[HSE06] Co1 Ga1 Ge1 Ru1 (F4̄3m), (110) facet, 10.4 Å film: density of electronic states g(E) within roughly 0.2 eV on either side of the Fermi level = 0.324 states/eV per atom
[HSEsol] Ni2 Pt2 W1 (C2/m), (100) facet, 9.0 Å film: density of electronic states g(E) within roughly 0.2 eV on either side of the Fermi level = 0.550 states/eV per atom
[r²SCAN] Co3 Rh2 (I4/mmm), (101) facet, 5.1 Å film: density of electronic states g(E) within roughly 0.2 eV on either side of the Fermi level = 1.121 states/eV per atom, spin polarization near EF = -48.38 %, maximum spin magnetic moment on a single atom = 2.086 μ_B
[rVV10] Mo2 Nb1 Se4 Te2 (Cm): density of electronic states g(E) within roughly 0.2 eV on either side of the Fermi level = 0.568 states/eV per atom
[r²SCAN] C2 U1 W1 (Pnma), (001) facet, 16.5 Å film: density of electronic states g(E) within roughly 0.2 eV on either side of the Fermi level = 0.915 states/eV per atom
[PBEsol] Fe2Pd6Au (Fmmm), (001) surface, 11.7 Å film: density of electronic states g(E) within roughly 0.2 eV on either side of the Fermi level = 0.783 states/eV per atom, spin polarization near EF = -61.77 %, maximum spin magnetic moment on a single atom = 3.411 μ_B
[optB86b-vdW] MgIr2Sn2, (10-10) film, about 12 Å thick (on the ordered crystal's own axes): density of electronic states g(E) within roughly 0.2 eV on either side of the Fermi level = 0.483 states/eV per atom
[vdW-DF3-opt2] Co1 Si2 Zr2 (C2/m), (001) facet, 8.2 Å film: density of electronic states g(E) within roughly 0.2 eV on either side of the Fermi level = 0.916 states/eV per atom
[PBEsol] Co1 Ga1 Zr2 (P2₁/m), (010) facet, 7.5 Å film: density of electronic states g(E) within roughly 0.2 eV on either side of the Fermi level = 1.005 states/eV per atom
[LDA] As2 Cu2 Sr1, (100) film, about 11 Å thick (on the ordered crystal's own axes): density of electronic states g(E) within roughly 0.2 eV on either side of the Fermi level = 0.326 states/eV per atom
[LDA] As1 Co2 P1 Sr1 (I4mm), (100) facet, 7.6 Å film: density of electronic states g(E) within roughly 0.2 eV on either side of the Fermi level = 0.575 states/eV per atom, maximum spin magnetic moment on a single atom = 0.001 μ_B
[r2SCAN+SOC] Ag1 Pt1 Sc1 (P4/nmm), (100) facet, 8.7 Å film (remark: doubtful): density of electronic states g(E) within roughly 0.2 eV on either side of the Fermi level = 0.488 states/eV per atom
[LDA] Pd1 Rh2 Zn3 (P4/mmm), (110) facet, 8.4 Å film (remark: doubtful): density of electronic states g(E) within roughly 0.2 eV on either side of the Fermi level = 0.565 states/eV per atom
[HSE06] half-Heusler YbPdBi, (110) facet, 11.7 Å film (remark: doubtful): density of electronic states g(E) within roughly 0.2 eV on either side of the Fermi level = 0.559 states/eV per atom
[r²SCAN] In1 Pd3 (P6₃/mmc), (0001) facet, 11.3 Å film (remark: doubtful): density of electronic states g(E) within roughly 0.2 eV on either side of the Fermi level = 0.677 states/eV per atom
[HSE06] TiNb3C2As2 (P3m1), (11-20) surface, 4.9 Å film: density of electronic states g(E) within roughly 0.2 eV on either side of the Fermi level = 0.316 states/eV per atom
[HSE06] Al1 Pd2 Sr1 (Pmmn), (010) facet, 13.8 Å film (remark: doubtful): density of electronic states g(E) within roughly 0.2 eV on either side of the Fermi level = 0.252 states/eV per atom
[HISS] Cr8Rh (I4/mmm), (101) surface, 8.1 Å film: density of electronic states g(E) within roughly 0.2 eV on either side of the Fermi level = 0.494 states/eV per atom
[HSE06] Al1 Cu1 W1 (P3₁12), (0001) facet, 6.4 Å film: density of electronic states g(E) within roughly 0.2 eV on either side of the Fermi level = 0.474 states/eV per atom
[v2-sregTM] Au4 Bi1 Pd4 (I4/mmm), (110) facet, 12.3 Å film: density of electronic states g(E) within roughly 0.2 eV on either side of the Fermi level = 0.380 states/eV per atom
[r²SCAN] Zr3AlN (Cmcm): density of electronic states g(E) within roughly 0.2 eV on either side of the Fermi level = 0.525 states/eV per atom
[r²SCAN] Ir1 Sc1 Y1 Zn1, (110) film, about 10 Å thick, with Hf for the outermost Sc: density of electronic states g(E) within roughly 0.2 eV on either side of the Fermi level = 0.686 states/eV per atom
[rMS-RPBEl] MoMnFeAl (F-43m), (110) surface, 4.1 Å film (remark: doubtful): density of electronic states g(E) within roughly 0.2 eV on either side of the Fermi level = 0.470 states/eV per atom, spin polarization near EF = -10.10 %, maximum spin magnetic moment on a single atom = 3.039 μ_B
[HSE06] Au2 Cu3 In1 Sn6 (P3̄m1), (101̄0) facet, 11.2 Å film: density of electronic states g(E) within roughly 0.2 eV on either side of the Fermi level = 0.322 states/eV per atom